Calculated properties

Within HSE06, LaSr3O4 (C2/m, no. 12) is found to have a DOS near EF (about ±0.4 eV) of 0.189 states/eV per atom and a highest Gamma-point phonon wavenumber of the calculated cell of 377.8 1/cm.